## CdHgSeTe (R3m), neutral Cd vacancy, 28-atom cell, from the pure elements
r2SCAN results
formation energy: 2.8 eV

## PbCd<sub>3</sub>SSe<sub>3</sub> (Pmm2, No. 25), Pb<sub>S</sub><sup>0</sup> defect, vs. pure elements, 32 atoms/cell
r2SCAN+rVV10 results
remark: doubtful: it includes the strain energy of another functional's geometry
formation energy: 2.7 eV

## Hf-Ti-Ga compound HfTi<sub>5</sub>Ga<sub>6</sub> (Immm, No. 71), Hf<sub>Ga</sub><sup>0</sup> defect (next to 4 Ga, 2 Hf and 6 Ti), vs. pure elements, 36 atoms/cell
BEEF-vdW results
remark: doubtful: it includes the strain energy of another functional's geometry
formation energy: 1.7 eV

## Nb5W3 (P4/mmm), neutral W-on-Nb antisite (site 2 of 3), 32-atom cell, Nb-rich
r2SCAN+SOC results
remark: doubtful: it includes the strain energy of another functional's geometry
formation energy: -0.1 eV